Compound	Space group	Case	Theory	Remark	Result
ZnCuNiLu	R3m	-	HSE06	-	volume per atom 16.5 Å^3/atom
Ir2Pt	P-3m1	-	PET-OMAD-S (machine-learned potential)	-	C44 145.2 GPa; ν (Hill average) 0.273; polycrystalline P-wave velocity 4.938 km/s; transverse acoustic velocity v_T in polycrystalline form 2.760 km/s; elastic-constant Debye temperature T_D 376.3 K
In4AsP2Te	Cmmm	-	MACE-MPA-0 (machine-learned potential)	-	B_0 64 GPa
NiNbAs	P-62m	using the MoNiAs cell parameters	r²SCAN	-	ρ(300 K) 56.4 uOhm cm
Ra4S3O	C2/m	-	HISS	-	volume per atom 31.6 Å^3/atom
NbTl2FrSe4	I-42m	-	r²SCAN	-	E_f -0.91 eV per atom
A15 V3Si	Pm-3n	-2% uniaxial strain along [110]	PET-MAD-S 1.6 (machine-learned potential)	without LO-TO splitting	highest optical phonon frequency at Γ 375 cm^-1
AgKCl2	R-3m	using the KAuCl2 cell parameters	HSE06	-	mean nearest-neighbour distance 2.533 Å; average Ag-site bond length (2 nearest neighbors) 2.321 Å
Cr3Ge	Pm-3n	-3% biaxial strain in the (111) plane	v2-sregTM	-	N(E) within ~0.2 eV of E_F 0.740 states/eV per atom
triclinic V2Mg2O7	-	-	DD-r2SCANH	-	calculated electronic band gap 5.49 eV
W2BiCuO8	P1	-	HSEsol	-	lowest optical-branch frequency at the BZ center (negative for an imaginary mode) 54.73 cm^-1
NbTa2CN2	Pm	shear strain of +3% between the [100] and [010] directions	GGA-PBEsol	without LO-TO splitting	highest optical phonon frequency at Γ 741 cm^-1